Computed values

* a-GeS2, reaction S-S + HCl → S-Cl + H-S of one molecule with one S-S bond, selected S–S bond, r = 2.05 Å, low TS energy, attacked S bound to 1 S and 1 Ge, leaving S bound to 1 S and 1 Ge at 100° to the bond: r2SCAN on r2SCAN+rVV10 geometries (remark: not checked against measurements; a learned potential made the glass) relative energy ΔE of the reactant complex (free gas + empty glass = 0) 0.08 eV